DFT results

When Al4Pb in P-3m1, trigonal is calculated with PBEsol+D3, the volume per atom is 19.4 Å^3/atom. We ran PBEsol on ordered In0.4Al0.6P in R3m, rhombohedral (biaxial ε∥ = +0.75%, (10-10) plane) and found that its volume per atom is 22.6 Å^3/atom.